According to B3LYP-D4/C-PCM, the transition state in the aqueous oxidation of the Si-H bond of SiH3-H by H2O2 with HCl (3 further explicit waters, etchant at 1 mol/L, its parts already together, one-step oxidation; at this point: Si-O forms, H-O forms, Si-H breaks, O-O breaks and H transfer) has a Si-H bond distance (bond to the leaving group) of 1.552 Å, an absolute value of the imaginary frequency of 649 1/cm, a silicon–oxygen separation along the forming bond of 1.906 Å and an attack angle relative to the bond to the leaving group of 61 °.

At the B3LYP-D4/C-PCM level, the second transition state in the aqueous cleavage of the Si-H bond of Si(OH)-H on an edge of a ten-atom cage cut from silicon and capped with H, as on a (100) face (a cluster model of silicon) by F⁻ with NH4⁺ (3 further explicit waters, etchant at 1 mol/L, its parts already together, associative path; at this point: Si-H breaks and H transfer) shows a Si-H bond distance (bond to the leaving group) of 1.908 Å and an absolute value of the imaginary frequency of 759 1/cm.

At the B3LYP-D4/C-PCM level, the third transition state in the aqueous oxidation of the Si-H bond of SiH2(NH2)-H (a cluster model of hydrogen-rich nitride or polysilazane) by HO2⁻ (3 further explicit waters, etchant at 1 mol/L, multistep oxidation; at this point: Si-O forms) shows a Si-H bond distance (bond to the leaving group) of 1.514 Å, an absolute value of the imaginary frequency of 141 1/cm, a silicon–oxygen separation along the forming bond of 2.498 Å and an attack angle relative to the bond to the leaving group of 174 °.

At the B3LYP-D4/C-PCM level, aqueous SiH(SiH3)(OH)-H (before any attack on the bond shown by the dash) shows a Si-H bond distance (bond to the leaving group) of 1.489 Å.